DFT results

Pb2RuNbO6 in P4/mmm by MACE-MPA-0 (machine-learned potential) (remark: without LO-TO splitting) -> highest phonon wavenumber at q = 0 (without LO–TO splitting) 619 cm⁻¹